r2SCAN predicts that TlBiF8 [Cmmm] has a holes' distance to the next band at their edge of 0.23 eV, an electrons' least distance to the next band, among the states near their edge of 2.74 eV and a holes' least distance to the next band, among the states near their edge of 0.12 eV.
r2SCAN+rVV10 predicts that NaInSnO4 [Pnma] has a holes' distance to the next band at their edge of 0.01 eV, an electrons' least distance to the next band, among the states near their edge of 1.61 eV, a holes' least distance to the next band, among the states near their edge of 0.00 eV, a distance from the electrons' edge to the other spin's of 0.00 eV and a distance from the holes' edge to the other spin's of 0.00 eV.
r2SCAN+rVV10 gives HgBe<sub>2</sub>F<sub>6</sub> [No. 15] a holes' distance to the next band at their edge of 0.08 eV, an electrons' least distance to the next band, among the states near their edge of 1.20 eV, a holes' least distance to the next band, among the states near their edge of 0.00 eV, a distance from the electrons' edge to the other spin's of 0.00 eV and a distance from the holes' edge to the other spin's of 0.00 eV.
r2SCAN+rVV10 predicts that rubidium hexafluorotitanate(IV) [No. 164] has a holes' distance to the next band at their edge of 0.05 eV, an electrons' least distance to the next band, among the states near their edge of 0.00 eV and a holes' least distance to the next band, among the states near their edge of 0.00 eV.